First-principles data

crystal  space group  system  method  remark  result
trigonal Nb$_3$Hf$_3$C$_4$  P3m1  pressurized to 16 GPa  SCAN  -  average DOS within approximately ±0.2 eV of the Fermi level 0.500 states/eV per atom
NdMn2P2  C2  -  PBE  -  heat of formation -0.81 eV per atom
Cs3ZnCl5  I4/mcm  -  r2SCAN  -  electron band mass 0.43 m₀
monoclinic VHfSe$_4$  Pc  +1.5% (001) biaxial strain  LDA  -  average DOS within approximately ±0.4 eV of the Fermi level 0.482 states/eV per atom; degree of spin polarisation around E$_F$ 62.89 %; maximum local spin moment 1.171 Bohr magnetons
WSe3  Pm-3m  -  PBE  -  density ρ 5.777 g cm⁻³; mean NN distance 2.473 angstrom; unit-cell edge length a 4.945 angstrom; average of the 2 shortest interatomic distances from the Se site 2.473 angstrom
CsSnI2Br perovskite  P4/mmm  -  r2SCAN  -  orientationally averaged effective hole mass (harmonic average) 0.050 m₀
ZrNbO4  R-3m  -  LDA  -  average DOS within approximately ±0.2 eV of the Fermi level 0.910 states/eV per atom
tetragonal MnKRbF$_4$  I4mm  -1.5% (100) biaxial strain  PBE  doubtful  theoretical band-gap energy 1.44 eV
orthorhombic BeBrCl  Ima2  -2% strain applied along the [001] axis  HSE06@PBE  -  theoretical direct band gap 7.061 eV
tetragonal Hf$_2$PbBaO$_6$  P4/mmm  +1.6% (001) biaxial strain  PBEsol  doubtful  orientationally averaged effective hole mass (harmonic average) 1.500 m₀; E$_{strain}$ 8.036 meV atom⁻¹
rutile-type tungsten dioxide  -  -  SCAN  -  average DOS within approximately ±0.2 eV of the Fermi level 0.261 states/eV per atom
monoclinic NiPdPt$_2$Si$_4$  Pm  pressurized to 8 GPa  PBE  -  largest Pt–ligand distance in the first coordination shell 2.853 angstrom; change in cell volume -4.221 %